Simulation summary

Q: What does r²SCAN+U give for beta-FeMoO4 [C2/m]?
A: The net spin moment is 0.00 μB per atom.

Task: estimate the DFT (r2SCAN) result for tetragonal TaV3Cr2B4 [I4/m].
Answer: net spin moment 0.03 μB per atom

Task: estimate the hybrid DFT (HSE06) result for monoclinic BeNiO2 [P2/m].
Answer: net spin moment 0.00 μB per atom

Q: What does r²SCAN+rVV10 give for cubic Cu4(SO4)Te [P213]?
A: The net spin moment is 0.00 μB per atom.

Q: What does DFT (r2SCAN) give for tetragonal MoSi [P4/nmm]?
A: The net spin moment is 0.00 μB per atom.

Q: What does DFT (r2SCAN) give for tetragonal Be4Te3Se [P-4m2]?
A: The net spin moment is 0.00 μB per atom.

Task: estimate the DFT (r2SCAN) result for B20 CoGe (remark: the magnetic order is undecided).
Answer: net spin moment 0.00 μB per atom

Task: estimate the r²SCAN+U result for orthorhombic CuBeO2 [Pna21].
Answer: net spin moment 0.25 μB per atom

Task: estimate the r²SCAN+rVV10 result for monoclinic FeTa3N6 [C2/m].
Answer: net spin moment 0.00 μB per atom

Task: estimate the r²SCAN+rVV10 result for α-HgS.
Answer: net spin moment 0.00 μB per atom

Task: estimate the DFT (r2SCAN) result for tetragonal Fe5OsAl2 [P-4m2].
Answer: net spin moment 1.59 μB per atom

Task: estimate the DFT (r2SCAN) result for tetragonal Ca2La4Ni3N6 [I4mm].
Answer: net spin moment 0.00 μB per atom

Task: estimate the DFT (r2SCAN) result for orthorhombic SrSnO2 [Pca21].
Answer: net spin moment 0.00 μB per atom

Task: estimate the DFT (r2SCAN) result for hexagonal Ge3WN6 [P-6m2].
Answer: net spin moment 0.00 μB per atom

Q: What does DFT (r2SCAN) give for trigonal ZnAlN [P3m1]?
A: The net spin moment is 0.00 μB per atom.

Q: What does DFT (r2SCAN) give for MgAl2O4 [Pc]?
A: The net spin moment is 0.00 μB per atom.